DFT results

Al$_{4}$CuRh in I422, tetragonal was studied in DFT (PBE), where its mass per unit volume equals 4.963 g/cc, its mean NN distance equals 2.565 angstrom, its a-axis length equals 6.029 angstrom, its c equals 5.052 angstrom and its average of the 10 shortest interatomic distances from the Rh site equals 2.572 angstrom. BiO$_{4}$Ta in I4$_{1}$/amd, tetragonal was studied in DFT (PBE), where its mass per unit volume equals 7.770 g/cc, its mean NN distance equals 1.953 angstrom, its a-axis length equals 7.529 angstrom, its c equals 6.844 angstrom and its shortest Bi–X distance (X any atom) equals 2.392 angstrom. Measurements on BiO4Ta (phase not stated) find a density of 9.149 g/cm³ (from XRD lattice parameters). Within DFT (PBEsol), Ga$_{3}$In$_{2}$Sb$_{6}$Ti in Pmm2, orthorhombic is found to have a mass per unit volume of 5.448 g/cc, a mean NN distance of 2.689 angstrom, an a-axis length of 4.423 angstrom, a unit-cell parameter b of 13.16 angstrom, a c of 6.373 angstrom and an average of the 4 shortest interatomic distances from the Ti site of 2.694 angstrom. O$_{4}$SiZr in P2, monoclinic was studied in DFT (PBEsol), where its mass per unit volume equals 3.006 g/cc, its mean NN distance equals 1.715 angstrom, its a-axis length equals 5.606 angstrom, its unit-cell parameter b equals 5.800 angstrom, its c equals 9.470 angstrom and its ∠(a, c) of the conventional cell equals 99.39 °. As measured, O4SiZr (phase not stated) has a density of 4.56 g/cm³ (theoretical density). ordered Mg$_{0.75}$Cd$_{0.25}$F$_{2}$ in P2/m, monoclinic was studied in DFT (PBEsol), where its mass per unit volume equals 3.885 g/cc, its mean NN distance equals 2.006 angstrom, its a-axis length equals 6.371 angstrom, its unit-cell parameter b equals 6.721 angstrom, its c equals 7.443 angstrom and its ∠(a, c) of the conventional cell equals 115.2 °. AlInO$_{3}$ in P6$_{3}$/mmc, hexagonal was studied in DFT (LDA), where its mass per unit volume equals 5.908 g/cc, its mean NN distance equals 1.925 angstrom, its a-axis length equals 3.230 angstrom, its c equals 11.81 angstrom and its average of the 5 shortest interatomic distances from the Al site equals 1.867 angstrom. Re$_{3}$S$_{4}$Se$_{4}$Sn in Pmm2, orthorhombic was studied in PBE+D3(BJ), where its mass per unit volume equals 7.859 g/cc, its mean NN distance equals 2.449 angstrom, its a-axis length equals 3.159 angstrom, its unit-cell parameter b equals 12.11 angstrom, its c equals 6.195 angstrom and its average of the 6 shortest interatomic distances from the Re site equals 2.460 angstrom. CsGaOTe in Pmm2, orthorhombic was studied in DFT (PBEsol), where its mass per unit volume equals 4.993 g/cc, its mean NN distance equals 2.373 angstrom, its a-axis length equals 3.302 angstrom, its unit-cell parameter b equals 4.996 angstrom, its c equals 6.981 angstrom and its average of the 2 shortest interatomic distances from the Te site equals 2.751 angstrom. Within DFT (PBEsol), AgZn2GaO4 in P2/m is found to have a mass per unit volume of 6.862 g/cc, a mean NN distance of 2.008 angstrom, an a-axis length of 5.406 angstrom, a unit-cell parameter b of 2.958 angstrom, a c of 6.243 angstrom and a ∠(a, c) of the conventional cell of 115.5 °. Within DFT (PBE), Al$_{2}$NbTi in R-3m, rhombohedral is found to have a mass per unit volume of 4.725 g/cc, a mean NN distance of 2.877 angstrom, an a-axis length of 2.906 angstrom, a c of 28.07 angstrom and an average of the 12 shortest interatomic distances from the Nb site of 2.895 angstrom. Hg3Sb in Pmmm (at 8 GPa) was studied in DFT (PBEsol), where its mass per unit volume equals 13.79 g/cc and its (V − V$_{0}$)/V$_{0}$ equals -10.84 %. CaFeO$_{6}$PbTa in F-43m, cubic was studied in DFT (PBE), where its mass per unit volume equals 8.058 g/cc. Within DFT (PBE), InNa$_{2}$Sn in P6$_{3}$/mmc, hexagonal is found to have a mass per unit volume of 3.894 g/cc, a mean NN distance of 3.155 angstrom, an a-axis length of 5.246 angstrom, a c of 10.00 angstrom and an average of the 3 shortest interatomic distances from the In site of 3.029 angstrom. Within DFT (PBE), ordered W$_{0.25}$Mo$_{0.75}$N in P2/m, monoclinic (remark: doubtful: the cells may differ in a second way, such as a distortion that only some of them made, so their differences needn't come from the stated change) is found to have a mass per unit volume of 10.82 g/cc and a mean NN distance of 2.177 angstrom. Zr2GeSiO8 in Cmmm was studied in DFT (PBE), where its mass per unit volume equals 5.174 g/cc, its mean NN distance equals 1.892 angstrom, its a-axis length equals 6.507 angstrom, its unit-cell parameter b equals 6.670 angstrom, its c equals 6.080 angstrom and its average of the 6 shortest interatomic distances from the Zr site equals 2.091 angstrom. Cl$_{2}$Cr$_{2}$OSe in Pmm2, orthorhombic was studied in rev-vdW-DF2, where its mass per unit volume equals 4.022 g/cc, its mean NN distance equals 2.243 angstrom, its a-axis length equals 3.276 angstrom, its unit-cell parameter b equals 4.788 angstrom, its c equals 7.105 angstrom and its average of the 2 shortest interatomic distances from the Cl site equals 2.370 angstrom. Within DFT (PBEsol), C$_{2}$SiZr in P6$_{3}$mc, hexagonal is found to have a mass per unit volume of 4.507 g/cc, a mean NN distance of 1.951 angstrom, an a-axis length of 3.357 angstrom, a c of 10.82 angstrom and an average of the 4 shortest interatomic distances from the Zr site of 2.135 angstrom. Within DFT (PBEsol), ordered Ga$_{0.75}$Al$_{0.25}$N in P-43m, cubic (biaxial ε$_{∥}$ = -0.8%, (001) plane) is found to have a mass per unit volume of 5.487 g/cc, a mean NN distance of 1.910 angstrom, a shortest bond length from N to its first coordination sphere of 1.891 angstrom, a maximum distance from N to its first-shell neighbors of 1.943 angstrom and a strain along the (001) plane normal of 0.865 %. Within DFT (PBE), Al$_{6}$InSb$_{7}$ in R3m, rhombohedral is found to have a mass per unit volume of 4.308 g/cc, a mean NN distance of 2.705 angstrom, an a-axis length of 4.447 angstrom, a c of 76.22 angstrom and an average of the 4 shortest interatomic distances from the Al site of 2.710 angstrom. ScNbN2Br2 in P-6m2 was studied in DFT (PBEsol), where its mass per unit volume equals 5.053 g/cc, its mean NN distance equals 2.191 angstrom, its a-axis length equals 3.417 angstrom, its c equals 10.58 angstrom and its average of the 3 shortest interatomic distances from the Br site equals 2.657 angstrom. Within DFT (PBE), La$_{2}$MgO$_{6}$Ti in R-3, rhombohedral is found to have a mass per unit volume of 5.967 g/cc, a mean NN distance of 2.067 angstrom, an a-axis length of 5.633 angstrom, a c of 13.55 angstrom and an average of the 6 shortest interatomic distances from the Ti site of 1.969 angstrom. Within DFT (PBEsol), Ag$_{4}$ErRe in F-43m, cubic is found to have a mass per unit volume of 12.09 g/cc, a mean NN distance of 2.816 angstrom, an a-axis length of 7.554 angstrom and an average of the 6 shortest interatomic distances from the Ag site of 2.671 angstrom. ordered In$_{0.8}$Al$_{0.2}$As$_{0.2}$Sb$_{0.8}$ in R-3m, rhombohedral was studied in DFT (r2SCAN), where its mass per unit volume equals 6.637 g/cc, its mean NN distance equals 2.919 angstrom, its a-axis length equals 4.162 angstrom, its c equals 52.44 angstrom and its average of the 6 shortest interatomic distances from the Al site equals 2.863 angstrom. Within DFT (PBEsol), AsBa$_{3}$Sb in Pm-3m, cubic is found to have a mass per unit volume of 4.408 g/cc, a mean NN distance of 3.314 angstrom, an a-axis length of 6.120 angstrom and an average of the 2 shortest interatomic distances from the Ba site of 3.060 angstrom.